* Mo in place of one Si atom 5.1 Å below the Si-terminated C49-TiSi2(021) surface, axes a < c < b: rev-vdW-DF2 (remark: the real surface would probably be partly covered by its own adatoms) Mo height above the topmost atoms of the clean surface -4.97 angstrom, off-center displacement of Mo 0.13 angstrom, Mo–Si nearest-neighbour distance 2.55 angstrom, Mo–Ti nearest-neighbour distance 2.65 angstrom, QTAIM charge of Mo -0.08 e, max. host atom displacement 0.29 angstrom